Calculated properties

intermetallic ReAu3Cu [#15] | HSE06 | density of states within about 0.2 eV of the Fermi level: 0.260 states/eV per atom | spin polarisation near the Fermi level: 25.93 % | largest spin moment on one atom: 2.200 μB
FeBi2O6 [Pnnm], at 10 GPa | HSE06 | net magnetic moment: 0.1 μB per atom
Ga2BPAs2 [Imm2], +3% biaxial strain in the (001) plane | HSE06 | calculated smallest direct gap: 1.367 eV | hole mass (harmonic mean over directions): 0.198 m_e | energy relative to the unstrained cell: 17.02 meV/atom | mean in-plane stress, positive in tension: 4.745 GPa
tin zirconium oxide (Sn2ZrO4) [#135] | r²SCAN | formation energy: -2.3 eV per atom
intermetallic VNi [#123], uniaxial [001] strain of +1%, laterally clamped | rSCAN | density of states within about 0.2 eV of the Fermi level: 0.885 states/eV per atom | mean Fermi velocity: 3.736 10⁵ m/s
cadmium hafnium fluoride (CdHfF6) [#123], ordered, space group P4/mmm, 67% unlike pairs | HSE06 | onset of strong absorption (10 per μm): 8.376 eV | reflectance at 589 nm: 2.488 % | refractive index at 589 nm: 1.375 | extinction coefficient at 589 nm: 0.000 | refractive index at 193 nm: 1.474 | extinction coefficient at 193 nm: 0.000
Al3MoRu2 [P4/mmm], on the lattice of Ti3MoRu2 | LDA | density of states within about 0.2 eV of the Fermi level: 0.781 states/eV per atom
intermetallic LaYMnRh2 [#47] | GGA-PBEsol | volume: 20 Å³ per atom
Sr2CaPBi [P4/mmm], at 3 GPa | WC | calculated band gap: 0.0 eV
intermetallic Co4LiIn3 [#123] | LDA (remark: doubtful: it includes the strain energy of another functional's geometry) | formation energy: 0.2 eV per atom
cadmium mercury telluride (Cd2HgTe3) [#156] | LDA | volume: 33 Å³ per atom
ordered V2Al0.5Ga0.5 [#65] | GGA-PBEsol | density of states within about 0.2 eV of the Fermi level: 0.893 states/eV per atom
Bi2OS2 [P21/c] | HSE06 | mean distance from the Bi site to its first shell of neighbours: 2.365 Å
B2 PdAl [#221], +0.8% (001) biaxial strain | r²SCAN | density of states within about 0.2 eV of the Fermi level: 0.300 states/eV per atom | mean Fermi velocity: 10.99 10⁵ m/s
lead tin zinc telluride (PbSn2ZnTe4) [#99] | WC | calculated band gap: 0.0 eV
C18H10F2N2O4 [#2] | r²SCAN (remark: doubtful: it includes the strain energy of another functional's geometry) | formation energy: -0.3 eV per atom